According to LAK on r2SCAN geometries, an In atom (bonded to 6 O; to 5 O without the defect; 3.32 Å from the defect) at interstitial H (charge +1; as a hydroxyl; nearest metals Zn at 2.3 Å, In at 2.6 Å, Ga at 2.7 Å, In at 2.7 Å and In at 2.9 Å) in amorphous In-Ga-Zn oxide (In:Ga:Zn = 4:1:1) (remark: such values missed their lab check, which had only other elements; a learned potential made the glass; includes a lasting rearrangement of the glass) has a ¹¹⁵In C_Q of 260 MHz.